Ga4GeBi2Se (I-42m, #121); r2SCAN+rVV10; atomic volume 27.4 Å3/atom
Pt5Ge (C2/m, #12); r2SCAN; bulk modulus B0 232 GPa
Cd2B2O5 (P-1, #2); HSE06; total magnetic moment per atom 0.00 Bohr magnetons per atom
Ba3TiNb4O15(010) (Pc, #7); r2SCAN; surface energy γ 1.19 J/m2
K2Ni3Se4 (Fddd, #70), temperature: 600, doping: 19; a constant relaxation time in r2SCAN with spin-orbit coupling; thermopower at n = 10¹⁹ cm⁻³ and T = 600 K within the constant scattering time approximation -514 uV/K; thermoelectric power from the band structure alone for 10¹⁹ holes/cm³ at 600 K 510 uV/K
Sb4TeS2 (R-3m); r2SCAN+rVV10; bulk modulus B0 38 GPa
rock-salt SrO (Fm-3m), temperature: 300; r2SCAN; max. principal κL (300 K, BTE, r2SCAN) 13.35 W m⁻¹ K⁻¹; average LTC at room temperature excluding isotope scattering, from r2SCAN Boltzmann transport calculations 13.40 W m⁻¹ K⁻¹; fractional four-phonon contribution to the inverse lifetime of heat-carrying phonons at room temperature from Boltzmann transport theory at the r2SCAN level 12.1 %; Λ50 at room temperature (phonon BTE, r2SCAN) 99.1 nm; phononic thermal conductivity κph parallel to the crystallographic a axis at room temperature from the BTE at the r2SCAN level 13.35 W m⁻¹ K⁻¹; b-axis lattice thermal conductivity at room temperature from the Boltzmann transport equation with r2SCAN 13.35 W m⁻¹ K⁻¹; vs experiment: thermal conductivity = 5 W/(m K) (cubic, 293 K)
K2CdGeS4 (I-42m, #121); r2SCAN; bulk modulus B0 28 GPa
BeInGaSe4 (I-4, #82); r2SCAN+rVV10; highest AO figure of merit for longitudinal acoustic waves 17.73 10⁻¹⁵ s³/kg; Brillouin figure (n⁷p²/ρv)_max 539 10⁻⁹ m² s/kg; orientation-averaged dn/dp 12.76 10⁻³ per GPa; stress-optical constant C_max 22.81 per TPa
Y2Te3 (Fddd); derived from AMSET without the carriers' screening of phonons (r2SCAN's bands fitted to HSE06's, with spin-orbit coupling), and from the phonons' Boltzmann equation (r2SCAN+rVV10); maximum n-type thermoelectric figure of merit at 600 K (κL scaled from 300 K) 0.423
SrLaIr (Pnma); r2SCAN; atomic volume 28.9 Å3/atom
Pt2CdZn (P4/mmm, #123); isotropic Eliashberg theory in r2SCAN; Tc (isotropic Migdal–Eliashberg) 0.0 K
BaMg2 (P63/mmc); r2SCAN with the coupling to phonons; γ (r2SCAN, with SOC correction if any) 7.20 mJ/(mol K²)
Li3ZnNb4O12(001) (P1, #1); r2SCAN; surface energy γ 0.97 J/m2
scheelite-type SrZnF4; r2SCAN; formation energy per atom -3.40 eV/atom
In2VO5(203) (Pnma, #62); r2SCAN; surface energy γ 0.94 J/m2